Calculated properties

- Sn3Se4(110) surface (Pbam): r2SCAN meta-GGA surface energy γ 0.08 J m⁻²
- G-phase Hf6Co16Ge7(110) surface: r2SCAN meta-GGA surface energy γ 2.12 J m⁻²
- Na2Ga2S3(021) surface (C2/m): r2SCAN+rVV10 surface energy γ 0.59 J m⁻²
- ordered Mg0.5Cd0.5Se(113) surface (P-4m2): r2SCAN+rVV10 surface energy γ 0.68 J m⁻²